DFT results

Within r2SCAN+rVV10, the reaction Mo(NMe2)4 → C8H23MoN4* + H* (by C-H scission; Mo(NMe2)4 = tetrakis(dimethylamido)molybdenum) at a full inhibitor layer of aniline (bound by aniline → C6H6N* + ½ H2; 2.0 per nm²) on bare W(110) slab (in-plane cell area 1.48 nm²) (remark: an unconfirmed saddle) is found to have an interatomic distance between the reacting carbon and hydrogen atoms at the transition state of 1.47 Å, an interatomic distance between the reacting hydrogen and tungsten atoms at the transition state of 1.83 Å and an interatomic distance between the reacting carbon and tungsten atoms at the transition state of 2.51 Å.